Computed values

Crystal, System, Functional, Remark, Density of atomic contacts across the interface between film-side Hf and electrode-side Ti [per nm²], Closest Hf(film)···Ti(electrode) contact [Å], Average length of interfacial contacts between Hf atoms of the film and Ti atoms of the electrode [Å]
short-circuited TiN(111)/Pca2_1-Hf0.5Zr0.5O2(001)/TiN(111) heterostructure with each electrode terminated by its Ti plane, "8 cation planes thick, ordered alloy, at -1% biaxial strain, rock-salt TiN strained to fit the film, abrupt single-domain model, polarization counted from cubic fluorite, at the interface that the polarization points toward", r²SCAN+rVV10, not checked against measurements, 14.2, 2.84, 3.34